{"compound": "Zn3PAt3", "space_group": "Pm", "method": "HSE06", "calculated electronic band gap [eV]": 2.1}
{"compound": "VCo5Ir6", "space_group": "Immm", "method": "r2SCAN", "mean net atomic charge of V from Bader analysis [e]": 1.35, "mean net atomic charge of Co from Bader analysis [e]": 0.43, "mean net atomic charge of Ir from Bader analysis [e]": -0.58}
{"compound": "8H-barium manganese trioxide", "space_group": "P63/mmc", "method": "r2SCAN+U", "in-plane (ab) electron effective mass [mₑ]": 2.7, "electron effective mass along c [mₑ]": 3.5}
{"compound": "Cu5Au6", "space_group": "Immm", "method": "r2SCAN", "stiffness coefficient c11 [GPa]": 184, "stiffness coefficient c12 [GPa]": 141, "stiffness coefficient c13 [GPa]": 112, "stiffness coefficient c22 [GPa]": 147, "stiffness coefficient c23 [GPa]": 130, "stiffness coefficient c33 [GPa]": 176}
{"compound": "delta-Ti3Hg", "method": "r2SCAN", "magnetic moment [μ_B/atom]": 1.0}
{"compound": "C5H13ClN2O2S", "space_group": "P21/m", "method": "r2SCAN+rVV10 shifted to the HSE06 gap", "lowest photon energy with direct absorption coefficient α_dir ≥ 1 μm⁻¹ [eV]": 7.00, "calculated E_onset − E_g [eV]": 0.12, "lowest photon energy with direct absorption coefficient α_dir ≥ 10 μm⁻¹ [eV]": 7.70, "α_dir(589 nm) [per μm]": 0.00, "maximum theoretical PV efficiency for a 0.5-micrometer-thick absorber (direct absorption only) [%]": 0.0}
{"compound": "CaCu3Ga2", "space_group": "Cmcm", "method": "r2SCAN", "spectral reflectance R(λ) at 450 nm [%]": 52, "spectral reflectance R(λ) at 550 nm [%]": 62, "spectral reflectance R(λ) at 633 nm [%]": 66, "spectral reflectance R(λ) at 650 nm [%]": 66}
{"compound": "InCl4", "space_group": "C2/m", "method": "r2SCAN + SOC", "band gap E_g including spin-orbit coupling (r2SCAN) [eV]": 3.02}
{"compound": "C4H14Br4N2Pb", "space_group": "P-1", "method": "r2SCAN+rVV10", "electron band mass [mₑ]": 0.51}
{"compound": "Ag2ZnSiTe4", "space_group": "I-42m", "method": "r2SCAN+rVV10", "Te 5s-band center vs. VBM (occupied states) [eV]": -11.60, "tellurium 5p occupation number per atom": 4.6, "Te 5p-band center vs. VBM (occupied states) [eV]": -3.02}
{"compound": "Sr3CaPa2P6", "space_group": "C2/m", "method": "r2SCAN+rVV10", "hole mass 12° off the a-axis [mₑ]": 1.6, "m*_h,b [mₑ]": 2.2, "hole effective mass m_h* at 12° from the (001) normal [mₑ]": 2.7}
{"compound": "SrBi2Mo4O16", "space_group": "C2/c", "method": "r2SCAN", "stiffness coefficient c46 [GPa]": 3.3}